Computed values

[r2SCAN meta-GGA] amorphous gallium-zinc oxide (1:2 Ga:Zn), O atom (bonded to 1 Ga and 3 Zn; 2.85 Å from the defect) (the lower in shift of 2 such) at an O vacancy holding two H (charge +2; as one H on metal and a hydroxyl; the missing O was bonded to 2 Ga and 1 Zn; nearest metals Ga at 1.8 Å, Ga at 1.9 Å, Zn at 2.3 Å, Zn at 2.7 Å and Zn at 3.6 Å) (remark: not checked against measurements; a learned potential made the glass; without the cell's charged background, about 0.2 eV higher per unit of positive charge; with the core hole its sign may differ): initial-state chemical shift of the O 1s binding energy from its mean in the defect-free film = 0.23 eV, initial-state ΔBE(O 1s) vs. the same atom without the defect = 0.31 eV
[dielectric-dependent range-separated hybrid r2SCAN] Au_Mo in free-standing monolayer 2H-MoSe2 (remark: the defect holds the carrier little better than the perfect sheet does; such values missed their lab check): ε(-/2-) − E_v = 2.44 eV, E_c − ε(-/2-) = -0.01 eV, defect level ε(-1/-2) with respect to the vacuum level = -3.54 eV
[DD-PBE0 on HSE06 geometries] 4H-SiC, B on the Si site complexed with a C vacancy, 4H polytype, charge 0, spin 1/2, on the hexagonal site of C and the quasi-cubic site of Si, about Cs symmetry, nucleus: Si with 3 C at 1.88 to 1.93 Å, 3.11 Å from the atom with the most spin, mean of 2 alike: Voronoi spin population of the atom = 0.094 electrons
[transition-state theory on rev-vdW-DF2//r2SCAN+rVV10 (no better than guessing on published processes)] bare ruthenium(0001) versus amorphous SiO2, OH coverage 4.1 nm⁻², initial uptake of (2,4-dimethylpentadienyl)(ethylcyclopentadienyl)ruthenium after the inhibitor bis(dimethylamino)dimethylsilane (100 Pa; a layer with a one-molecule gap in each cell wherever it stays), precursor at 10 Pa (remark: this method missed its lab check on sticking probabilities; first steps on ideal surfaces, not a film's selectivity; one patch of a glass that a learned potential made; the slab has a lower form; this approach missed its lab check on selectivity; uptake on Ru(0001) may be too high; uptake on SiO2 is rough): orders of magnitude by which uptake on Ru(0001) is faster than on SiO2 at 150 °C = 13.8, orders of magnitude by which uptake on Ru(0001) is faster than on SiO2 at 250 °C = 10.9
[RPBE-D3//r2SCAN+rVV10] HBr on monoclinic HfO2(001) after fluorination to 7.6 bridging F per square nanometre, coverage 0.95 per nm², reacted: split into Br (on Hf) and H (on O), 1 Br-H bond opened (remark: not checked against measurements; one of several forms of this termination; the surface is metastable, as it has a lower form; other products may be lower): energy change on reactive adsorption of the gas-phase molecule (negative if exothermic) = -1.06 eV
[scalar-relativistic Hartree-Fock] isolated neutral Li–In diatomic system, lowest electronic state found, relative to the separate atoms (remark: not checked against measurements): potential energy of interaction with the atoms 2.4 Å apart = -0.085 eV
[rev-vdW-DF2] adlayer of Cp on Sc/Si-terminated ScSi(010) (axes c < a < b), 1.6 nm² cell: work function of the adsorbate-covered surface at 0.6 per nm² = 3.17 eV, mean Bader charge per adsorbate at 0.6 per nm² = -0.72 e, work function of the adsorbate-covered surface at 1.9 per nm² = 3.54 eV, mean Bader charge per adsorbate at 1.9 per nm² = -0.70 e, work function of the adsorbate-covered surface at 2.5 per nm² = 3.69 eV, mean Bader charge per adsorbate at 2.5 per nm² = -0.69 e
[rev-vdW-DF2] NH2/NH-terminated β-Si3N4(0001) (6.0 NH2 nm⁻², 6.0 NH nm⁻²), band of the antisymmetric Mo-F stretch of F bonded to Mo (mixed with the torsion of NH2 bonded to Si; the lower in wavenumber of 2 such; one mode per cell) at the reacting site after the step N-MoF5* + NH3 → N-MoF4(NH2)* + HF (earlier: MoF6 binds at N-H and loses F as HF; one surface proton had also moved), 1.5 nm² cell (remark: such values missed their lab check in r2SCAN+rVV10; the product may have lower forms; less sure, as it couples to atoms that were held): ν̃_harm = 461 cm-1